According to DFT (r2SCAN), Ba2MnZn2As2O2 (space group I4/mmm) (remark: the magnetic order is undecided) has a maximum atomic magnetic moment μ_max of 3.99 Bohr magnetons, a Js of 0.00 T, a magnitude of the spin polarisation P at the Fermi energy of 0.0 % and a ferromagnetic stabilization energy relative to the lowest competing magnetic order of -3 meV per magnetic atom.

According to DFT (r2SCAN), the Zr-Fe-Sn compound Zr3Fe8Sn (space group P-4m2, #115) has a maximum atomic magnetic moment μ_max of 2.57 Bohr magnetons, a Js of 1.04 T, a magnitude of the spin polarisation P at the Fermi energy of 2 % and a ferromagnetic stabilization energy relative to the lowest competing magnetic order of 111 meV per magnetic atom.

According to hybrid DFT (HSE06), the sodium zirconium niobium nitride NaZr2NbN4 (space group Cmmm, #65) has a maximum atomic magnetic moment μ_max of 0.12 Bohr magnetons and a Js of 0.05 T.

According to r2SCAN+U, WSiO4 (space group C2/m, #12) has a maximum atomic magnetic moment μ_max of 0.60 Bohr magnetons, a Js of 0.00 T and a ferromagnetic stabilization energy relative to the lowest competing magnetic order of -215 meV per magnetic atom.

According to DFT (r2SCAN), the Ti-Re compound Ti6Re (space group R-3, #148) has a maximum atomic magnetic moment μ_max of 0.41 Bohr magnetons, a Js of 0.00 T, a magnitude of the spin polarisation P at the Fermi energy of 0.0 % and a ferromagnetic stabilization energy relative to the lowest competing magnetic order of -10 meV per magnetic atom.

According to DFT (r2SCAN), the iron gallium arsenide FeGaAs2 (space group I-42d, #122) has a maximum atomic magnetic moment μ_max of 3.31 Bohr magnetons, a Js of 0.00 T and a ferromagnetic stabilization energy relative to the lowest competing magnetic order of -380 meV per magnetic atom.

According to DFT (r2SCAN), the Mg-Zr compound MgZr (space group P4/mmm, #123) has a maximum atomic magnetic moment μ_max of 0.50 Bohr magnetons, a Js of 0.00 T, a magnitude of the spin polarisation P at the Fermi energy of 0.0 % and a ferromagnetic stabilization energy relative to the lowest competing magnetic order of -9.8 meV per magnetic atom.

At the DFT (r2SCAN) level, the titanium copper germanide Ti4CuGe (space group I422, #97) shows a maximum atomic magnetic moment μ_max of 0.54 Bohr magnetons, a Js of 0.00 T, a magnitude of the spin polarisation P at the Fermi energy of 0.0 % and a ferromagnetic stabilization energy relative to the lowest competing magnetic order of -14.3 meV per magnetic atom.

According to DFT (PBE), titanium diberyllide (space group Fd-3m, #227) has a maximum atomic magnetic moment μ_max of 0.77 Bohr magnetons, a Js of 0.39 T, a magnitude of the spin polarisation P at the Fermi energy of 19 % and a ferromagnetic stabilization energy relative to the lowest competing magnetic order of 38 meV per magnetic atom.

At the r2SCAN+U level, CrO(OH) (space group Pmn21) shows a maximum atomic magnetic moment μ_max of 2.41 Bohr magnetons, a Js of 0.00 T and a ferromagnetic stabilization energy relative to the lowest competing magnetic order of -3 meV per magnetic atom.

According to hybrid DFT (HSE06), the magnesium chromium molybdenum oxide MgCrMoO4 (space group Imm2, #44) has a maximum atomic magnetic moment μ_max of 2.45 Bohr magnetons and a Js of 0.00 T.

According to r2SCAN+rVV10, the cesium rhenium phosphide CsRe2P2 (space group I4/mmm, #139) (remark: the magnetic order is undecided) has a maximum atomic magnetic moment μ_max of 0.20 Bohr magnetons, a Js of 0.06 T, a magnitude of the spin polarisation P at the Fermi energy of 6 % and a ferromagnetic stabilization energy relative to the lowest competing magnetic order of 6 meV per magnetic atom.

At the r2SCAN+rVV10 level, the calcium nitride CaN (space group C2/m, #12) shows a maximum atomic magnetic moment μ_max of 0.25 Bohr magnetons, a Js of 0.00 T and a ferromagnetic stabilization energy relative to the lowest competing magnetic order of -74 meV per magnetic atom.

At the r2SCAN+rVV10 level, NaBa2O (space group R-3m) shows a maximum atomic magnetic moment μ_max of 0.10 Bohr magnetons, a Js of 0.05 T and a ferromagnetic stabilization energy relative to the lowest competing magnetic order of 25 meV per magnetic atom.

According to DFT (r2SCAN), VS (space group P63/mmc) has a maximum atomic magnetic moment μ_max of 2.22 Bohr magnetons, a Js of 0.00 T and a ferromagnetic stabilization energy relative to the lowest competing magnetic order of -353 meV per magnetic atom.

At the r2SCAN+rVV10 level, C15 HfZn2 shows a maximum atomic magnetic moment μ_max of 0.60 Bohr magnetons, a Js of 0.25 T, a magnitude of the spin polarisation P at the Fermi energy of 5 % and a ferromagnetic stabilization energy relative to the lowest competing magnetic order of 39 meV per magnetic atom.

According to r2SCAN+rVV10, NiCrI5 (space group Cm) has a maximum atomic magnetic moment μ_max of 3.10 Bohr magnetons, a Js of 0.00 T and a ferromagnetic stabilization energy relative to the lowest competing magnetic order of -17.7 meV per magnetic atom.

According to DFT (r2SCAN), MnPtAs4 (space group P2/m) has a maximum atomic magnetic moment μ_max of 3.20 Bohr magnetons, a Js of 0.00 T, a magnitude of the spin polarisation P at the Fermi energy of 0.0 % and a ferromagnetic stabilization energy relative to the lowest competing magnetic order of -57.3 meV per magnetic atom.

According to DFT (r2SCAN), the calcium molybdenum boride CaMoB4 (space group Cmmm, #65) (remark: the magnetic order is undecided) has a maximum atomic magnetic moment μ_max of 0.17 Bohr magnetons, a Js of 0.00 T, a magnitude of the spin polarisation P at the Fermi energy of 0.0 % and a ferromagnetic stabilization energy relative to the lowest competing magnetic order of -2.2 meV per magnetic atom.

At the DFT (r2SCAN) level, the Sc-Tc-Pd compound Sc2TcPd (space group P4/mmm, #123) (remark: the magnetic order is undecided) shows a maximum atomic magnetic moment μ_max of 0.13 Bohr magnetons, a Js of 0.02 T, a magnitude of the spin polarisation P at the Fermi energy of 9 % and a ferromagnetic stabilization energy relative to the lowest competing magnetic order of 1 meV per magnetic atom.

According to DFT (r2SCAN), the technetium manganese iron germanide Tc4MnFeGe2 (space group P4/mmm, #123) has a maximum atomic magnetic moment μ_max of 2.91 Bohr magnetons, a Js of 0.00 T, a magnitude of the spin polarisation P at the Fermi energy of 0.0 % and a ferromagnetic stabilization energy relative to the lowest competing magnetic order of -11.1 meV per magnetic atom.

At the r2SCAN+rVV10 level, the Ti-Nb-In compound Ti2NbIn (space group Fm-3m, #225) shows a maximum atomic magnetic moment μ_max of 0.52 Bohr magnetons, a Js of 0.00 T, a magnitude of the spin polarisation P at the Fermi energy of 0.0 % and a ferromagnetic stabilization energy relative to the lowest competing magnetic order of -4 meV per magnetic atom.

According to DFT (PBE), the manganese copper phosphide MnCu2P2 (space group P-4m2, #115) has a maximum atomic magnetic moment μ_max of 1.79 Bohr magnetons, a Js of 0.00 T, a magnitude of the spin polarisation P at the Fermi energy of 0.0 % and a ferromagnetic stabilization energy relative to the lowest competing magnetic order of -20 meV per magnetic atom.

At the DFT (r2SCAN) level, half-Heusler TiRuSb shows a maximum atomic magnetic moment μ_max of 0.55 Bohr magnetons, a Js of 0.18 T, a magnitude of the spin polarisation P at the Fermi energy of 48 % and a ferromagnetic stabilization energy relative to the lowest competing magnetic order of 15 meV per magnetic atom.

At the DFT (r2SCAN) level, Y2CoRuGa (space group Imm2) shows a maximum atomic magnetic moment μ_max of 1.48 Bohr magnetons, a Js of 0.18 T, a magnitude of the spin polarisation P at the Fermi energy of 5 % and a ferromagnetic stabilization energy relative to the lowest competing magnetic order of 15 meV per magnetic atom.

At the DFT (r2SCAN) level, the thorium ruthenium iodide ThRuI (space group P-3m1, #164) (remark: the magnetic order is undecided) shows a maximum atomic magnetic moment μ_max of 0.16 Bohr magnetons, a Js of 0.02 T, a magnitude of the spin polarisation P at the Fermi energy of 71 % and a ferromagnetic stabilization energy relative to the lowest competing magnetic order of 3 meV per magnetic atom.

According to r2SCAN+rVV10, PbNi2I3Cl3 (space group P3, #143) has a maximum atomic magnetic moment μ_max of 1.50 Bohr magnetons, a Js of 0.00 T and a ferromagnetic stabilization energy relative to the lowest competing magnetic order of -17 meV per magnetic atom.

At the DFT (r2SCAN) level, the lanthanum rhodium oxide La2RhO2 (space group I4/mmm, #139) (remark: the magnetic order is undecided) shows a maximum atomic magnetic moment μ_max of 0.18 Bohr magnetons, a Js of 0.01 T, a magnitude of the spin polarisation P at the Fermi energy of 12 % and a ferromagnetic stabilization energy relative to the lowest competing magnetic order of 0.7 meV per magnetic atom.

At the r2SCAN+rVV10 level, the cesium nickel arsenide Cs2NiAs2 (space group Cmcm, #63) (remark: the magnetic order is undecided) shows a maximum atomic magnetic moment μ_max of 0.24 Bohr magnetons, a Js of 0.05 T, a magnitude of the spin polarisation P at the Fermi energy of 51 % and a ferromagnetic stabilization energy relative to the lowest competing magnetic order of 0.0 meV per magnetic atom.

At the DFT (r2SCAN) level, La3CuGe2 (space group Pnma) shows a maximum atomic magnetic moment μ_max of 0.23 Bohr magnetons, a Js of 0.14 T, a magnitude of the spin polarisation P at the Fermi energy of 63 % and a ferromagnetic stabilization energy relative to the lowest competing magnetic order of 7 meV per magnetic atom.

At the DFT (r2SCAN) level, the Ni-Pd-Cu compound NiPdCu2 (space group Fm-3m, #225) (remark: the magnetic order is undecided) shows a maximum atomic magnetic moment μ_max of 0.46 Bohr magnetons, a Js of 0.00 T, a magnitude of the spin polarisation P at the Fermi energy of 0.0 % and a ferromagnetic stabilization energy relative to the lowest competing magnetic order of -2.5 meV per magnetic atom.

At the DFT (r2SCAN) level, the tungsten manganese boride WMnB2 (space group Amm2, #38) shows a maximum atomic magnetic moment μ_max of 2.60 Bohr magnetons, a Js of 0.00 T, a magnitude of the spin polarisation P at the Fermi energy of 0.0 % and a ferromagnetic stabilization energy relative to the lowest competing magnetic order of -53 meV per magnetic atom.